bulk AlAs (F-43m) in which 1.56% of the arsenic sites are occupied by selenium (impurity density 3.4×10²⁰ cm⁻³), periodic array of neutral dopants, at the undoped r2SCAN lattice
functional: r2SCAN meta-GGA
remark: not checked against measurements
change from spin-orbit coupling in the Fermi level's depth in the band (undoped host with as many electrons in rigid bands): 0.000 eV

bulk SiGe (F-43m) in which 3.12% of the germanium sites are occupied by cadmium (impurity density 7.3×10²⁰ cm⁻³), ordered alloy, periodic array of neutral dopants, at the undoped r2SCAN lattice
functional: r2SCAN meta-GGA
remark: not checked against measurements
change from spin-orbit coupling in the Fermi level's depth in the band (undoped host with as many holes in rigid bands): 0.056 eV